Task: estimate the LDA result for LaNi₄Zn in Cmmm.
Answer: average volume per atom 13.7 Å³ per atom

Task: estimate the r2SCAN result for CuSi₂P₃ in Imm2 (at a pressure of 9 GPa).
Answer: average volume per atom 16.6 Å³ per atom

Task: estimate the r2SCAN+D3(BJ)-ATM result for LuSc₃O₆ in R3.
Answer: average volume per atom 12.0 Å³ per atom

Task: estimate the HSE06 result for NiCd₃O₄ in Pmmm.
Answer: average volume per atom 12.1 Å³ per atom

Q: What does HSEsol+SOC give for ordered Y₂Hf₀.₅Zr₀.₅N₃ in C2/m (-3.6% equibiaxial strain in (001))?
A: The average volume per atom is 12.4 Å³ per atom.

Q: What does TM give for hR24-WB₃?
A: The average volume per atom is 9.1 Å³ per atom.

Q: What does PET-OMat-S (machine-learned potential) give for LaAgGa₂Al in I4̄m2?
A: The average volume per atom is 20.8 Å³ per atom.

Q: What does HISS+SOC give for BaTa₂F₆ in P3̄1m?
A: The average volume per atom is 15.0 Å³ per atom.